{"compound": "defect chalcopyrite cadmium gallium telluride", "system": "(100) biaxial strain, ε = -2%", "method": "PW91", "remark": "doubtful", "conduction-band effective mass [mₑ]": 0.12}
{"compound": "sellaite (magnesium fluoride)", "method": "HSE06 hybrid DFT", "calculated minimum vertical band gap [eV]": 9.518, "measured": "optical gap = 11.8 eV (single crystal, approximate one-photon absorption edge)"}
{"compound": "rhombohedral BiMn2SbO6", "space_group": "R3", "system": "FM", "method": "PBE+U", "magnetic moment per atom [Bohr magnetons per atom]": 0.80}
{"compound": "monoclinic NiWO4 (nickel tungstate)", "space_group": "P2/c", "system": "ε_[001] = -1.2%, uniaxial", "method": "r2SCAN meta-GGA", "conduction-band effective mass [mₑ]": 1.07}
{"compound": "rhombohedral Y2O3 (yttria)", "space_group": "R-3c", "system": "lattice fixed to that of In2O3", "method": "DFT-LDA", "calculated minimum vertical band gap [eV]": 4.921, "measured": "unstrained Y2O3 (Ia-3): band gap = 5.6 eV (approximate)"}
{"compound": "CoPdCu", "space_group": "P-3m1", "system": "+1.5% biaxial strain in the (0001) plane", "method": "LAK", "magnetic moment per atom [Bohr magnetons per atom]": 0.72}
{"compound": "rock-salt magnesium sulfide", "system": "ε_[001] = -0.5%, uniaxial", "method": "GW (G0W0 from PBE)", "calculated minimum vertical band gap [eV]": 5.277}
{"compound": "hexagonal Sc5AlN6", "space_group": "P-6m2", "method": "DFT (PBEsol)", "remark": "without LO-TO splitting", "highest optical phonon frequency at Γ [cm^-1]": 768}
{"compound": "rhombohedral MoSn3S8", "space_group": "R-3m", "method": "r2SCAN meta-GGA", "V/N [Å3/atom]": 23.3}
{"compound": "ReZn", "space_group": "Pm-3m", "method": "PW91", "V/N [Å3/atom]": 14.0}
{"compound": "monoclinic InPS2Te2", "space_group": "C2", "method": "DFT-LDA", "remark": "doubtful: it includes the strain energy of another functional's geometry", "E_form [eV/atom]": -0.13}
{"compound": "YTiAl2O6", "space_group": "I-42m", "system": "on the lattice of YLuAl2O6", "method": "r2SCAN meta-GGA", "maximum local spin moment [μ_B]": 0.765}
{"compound": "rhombohedral Eu2Hg6Al3", "space_group": "R-3c", "method": "PBE+U", "magnetic moment per atom [Bohr magnetons per atom]": 0.00}
{"compound": "tetragonal Nb3ZrO8", "space_group": "I-42m", "system": "(110) biaxial strain, ε = +1.5%", "method": "DFT (PBEsol)", "remark": "doubtful: the cells may differ in a second way, such as a distortion that only some of them made, so their differences needn't come from the stated change", "lattice parameter along the a axis [Å]": 4.976, "ρ [g/cm3]": 6.511, "average nearest-neighbor distance ⟨dNN⟩ [Å]": 2.004, "shortest Nb nearest-neighbour distance [Å]": 1.925, "distance from niobium to the furthest atom in its first coordination sphere [Å]": 2.113, "out-of-plane strain normal to (110) [%]": -2.972}
{"compound": "Pb2TiSnO6", "space_group": "P4/mmm", "method": "r2SCAN meta-GGA", "V/N [Å3/atom]": 12.8}
{"compound": "monoclinic GaB4P5", "space_group": "Cm", "system": "(001) biaxial strain, ε = +1.2%", "method": "DFT (PBEsol)", "V/N [Å3/atom]": 13.2}
{"compound": "tetragonal GeIn2Te4", "space_group": "I-4m2", "system": "at 2 gigapascals", "method": "DFT (PBEsol)", "V/N [Å3/atom]": 28.3}
{"compound": "hexagonal ReAsF", "space_group": "P-6m2", "system": "at 1.5 gigapascals", "method": "DFT-LDA", "D(E) averaged from about 0.2 eV below to about 0.2 eV above EF [states/eV per atom]": 0.655}
{"compound": "Ti8Al4CN3", "space_group": "P-3m1", "system": "-1% biaxial strain in the (0001) plane", "method": "r2SCAN meta-GGA", "lattice parameter along the a axis [Å]": 2.971, "lattice parameter c [Å]": 27.43, "ρ [g/cm3]": 4.317, "average nearest-neighbor distance ⟨dNN⟩ [Å]": 2.264, "shortest C nearest-neighbour distance [Å]": 2.080, "distance from carbon to the furthest atom in its first coordination sphere [Å]": 2.080}
{"compound": "tetragonal BaLaGaO4", "space_group": "I4mm", "method": "GW (G0W0 from PBE)", "calculated minimum vertical band gap [eV]": 5.043}
{"compound": "tetragonal CdGeS2", "space_group": "I4/mcm", "system": "ε_biax = +3.6% in the (001) plane, all other strains zero", "method": "revTPSS", "remark": "doubtful: it includes the strain energy of another functional's geometry", "energy relative to the unstrained structure [meV atom⁻¹]": 0.863}
{"compound": "monoclinic In5Ga3Te8", "space_group": "C2", "system": "shear strain of +1.5% between the [100] and [010] directions", "method": "PET-OMAD-S (machine-learned potential)", "energy relative to the unstrained structure [meV atom⁻¹]": 0.343, "tangential stress [GPa]": 0.251}
{"compound": "orthorhombic In2AlSb3", "space_group": "C222_1", "method": "DFT-LDA", "E_form [eV/atom]": -0.11}
{"compound": "trigonal In2GaSb3", "space_group": "P3m1", "method": "RPBE", "remark": "doubtful: it includes the strain energy of another functional's geometry", "E_form [eV/atom]": -0.14}